DFT results

rhombohedral ordered Zn3Sb1.5As0.5 [R-3m] by r²SCAN → lattice constant a 8.532 Å, lattice constant c 11.16 Å, density 5.893 g/cm³, mean distance to the nearest neighbour 2.589 Å